DFT results

crystal, symmetry, method, result
orthorhombic CsCeBr₄, Cmcm, r2SCAN+U, mean Bader basin volume V_Bader of Cs 40.9 Å3; mean Bader basin volume V_Bader of Ce 21.2 Å3; mean Bader basin volume V_Bader of Br 44.2 Å3
orthorhombic CaCu₂In, Pmma, DFT-r2SCAN, mean Bader basin volume V_Bader of Ca 14.1 Å3; mean Bader basin volume V_Bader of Cu 16.1 Å3; mean Bader basin volume V_Bader of In 30.2 Å3
orthorhombic V₆Mo₅Ru, Immm, DFT-r2SCAN, mean Bader basin volume V_Bader of V 10.4 Å3; mean Bader basin volume V_Bader of Mo 17.5 Å3; mean Bader basin volume V_Bader of Ru 19.1 Å3
monoclinic Ta₄RhPt₃, C2/m, DFT-r2SCAN, mean Bader basin volume V_Bader of Ta 13.5 Å3; mean Bader basin volume V_Bader of Rh 16.7 Å3; mean Bader basin volume V_Bader of Pt 19.0 Å3
hexagonal La₃NiGa₅, P-62m, DFT-r2SCAN, mean Bader basin volume V_Bader of La 23.0 Å3; mean Bader basin volume V_Bader of Ni 17.6 Å3; mean Bader basin volume V_Bader of Ga 22.6 Å3
monoclinic NaGd(SO₄)₂, P2₁/m, DFT-r2SCAN, mean Bader basin volume V_Bader of Na 8.7 Å3; mean Bader basin volume V_Bader of Gd 14.3 Å3; mean Bader basin volume V_Bader of S 3.4 Å3; mean Bader basin volume V_Bader of O 15.7 Å3
hexagonal Ag₅Al, P-62m, DFT-r2SCAN, mean Bader basin volume V_Bader of Ag 17.8 Å3; mean Bader basin volume V_Bader of Al 12.0 Å3
tetragonal CeFe₉Si₄, I4/mcm, DFT-r2SCAN, mean Bader basin volume V_Bader of Ce 19.7 Å3; mean Bader basin volume V_Bader of Fe 11.8 Å3; mean Bader basin volume V_Bader of Si 14.8 Å3
Sc3Hf4TiN8, R-3m, DFT-r2SCAN, mean Bader basin volume V_Bader of Sc 8.7 Å3; mean Bader basin volume V_Bader of Hf 10.7 Å3; mean Bader basin volume V_Bader of Ti 8.9 Å3; mean Bader basin volume V_Bader of N 12.7 Å3
monoclinic Ti₄Ta₂C₃As₃, C2/c, DFT-r2SCAN, mean Bader basin volume V_Bader of Ti 9.0 Å3; mean Bader basin volume V_Bader of Ta 12.6 Å3; mean Bader basin volume V_Bader of C 13.2 Å3; mean Bader basin volume V_Bader of As 20.7 Å3
monoclinic Rb₂AgVBr₆, C2/m, r2SCAN+U+rVV10, mean Bader basin volume V_Bader of Rb 29.2 Å3; mean Bader basin volume V_Bader of Ag 19.8 Å3; mean Bader basin volume V_Bader of V 10.3 Å3; mean Bader basin volume V_Bader of Br 36.2 Å3
Ca3P2F, C2/c, DFT-r2SCAN, mean Bader basin volume V_Bader of Ca 14.2 Å3; mean Bader basin volume V_Bader of P 38.2 Å3; mean Bader basin volume V_Bader of F 14.6 Å3
rhombohedral TlAgIn₂Cl₈, R-3, r2SCAN+rVV10, mean Bader basin volume V_Bader of Tl 33.8 Å3; mean Bader basin volume V_Bader of Ag 19.1 Å3; mean Bader basin volume V_Bader of In 17.1 Å3; mean Bader basin volume V_Bader of Cl 30.0 Å3
trigonal RbLiMn₂I₈, P-3, r2SCAN+U+rVV10, mean Bader basin volume V_Bader of Rb 32.7 Å3; mean Bader basin volume V_Bader of Li 4.0 Å3; mean Bader basin volume V_Bader of Mn 15.6 Å3; mean Bader basin volume V_Bader of I 48.0 Å3
monoclinic K₃Ca₂US₆, C2/m, r2SCAN+rVV10, mean Bader basin volume V_Bader of K 20.9 Å3; mean Bader basin volume V_Bader of Ca 13.5 Å3; mean Bader basin volume V_Bader of U 18.4 Å3; mean Bader basin volume V_Bader of S 33.8 Å3
tetragonal ZnSnP₂ (zinc tin phosphide), P-4m2, DFT-r2SCAN, mean Bader basin volume V_Bader of Zn 14.7 Å3; mean Bader basin volume V_Bader of Sn 22.0 Å3; mean Bader basin volume V_Bader of P 26.8 Å3
triclinic Sr₃YCr₂O₈, P1, r2SCAN+U, mean Bader basin volume V_Bader of Sr 15.8 Å3; mean Bader basin volume V_Bader of Y 13.2 Å3; mean Bader basin volume V_Bader of Cr 7.0 Å3; mean Bader basin volume V_Bader of O 13.2 Å3
monoclinic NaHgAlCl₆, C2, r2SCAN+rVV10, mean Bader basin volume V_Bader of Na 9.6 Å3; mean Bader basin volume V_Bader of Hg 26.8 Å3; mean Bader basin volume V_Bader of Al 4.6 Å3; mean Bader basin volume V_Bader of Cl 34.8 Å3
orthorhombic Ca₃TeO₄Br₂, Amm2, DFT-r2SCAN, mean Bader basin volume V_Bader of Ca 13.2 Å3; mean Bader basin volume V_Bader of Te 18.6 Å3; mean Bader basin volume V_Bader of Br 37.7 Å3; mean Bader basin volume V_Bader of O 14.4 Å3
monoclinic C₁₁H₉NO₄, P2₁, r2SCAN+rVV10, mean Bader basin volume V_Bader of C 8.9 Å3; mean Bader basin volume V_Bader of H 5.8 Å3; mean Bader basin volume V_Bader of O 17.4 Å3; mean Bader basin volume V_Bader of N 11.1 Å3
orthorhombic Sr₅Al₂Si₂N₈, Pbcn, DFT-r2SCAN, mean Bader basin volume V_Bader of Sr 16.8 Å3; mean Bader basin volume V_Bader of Al 4.2 Å3; mean Bader basin volume V_Bader of Si 3.5 Å3; mean Bader basin volume V_Bader of N 18.1 Å3
Cs3FeSe3, Cmce, r2SCAN+rVV10, mean Bader basin volume V_Bader of Cs 39.4 Å3; mean Bader basin volume V_Bader of Fe 12.8 Å3; mean Bader basin volume V_Bader of Se 41.8 Å3
orthorhombic ScNbCo₂Sb₂, Pmn2₁, DFT-r2SCAN, mean Bader basin volume V_Bader of Sc 11.0 Å3; mean Bader basin volume V_Bader of Nb 15.1 Å3; mean Bader basin volume V_Bader of Co 15.4 Å3; mean Bader basin volume V_Bader of Sb 25.0 Å3
monoclinic La₅Rh₂Ge₅, C2/m, DFT-r2SCAN, mean Bader basin volume V_Bader of La 23.2 Å3; mean Bader basin volume V_Bader of Rh 22.7 Å3; mean Bader basin volume V_Bader of Ge 27.5 Å3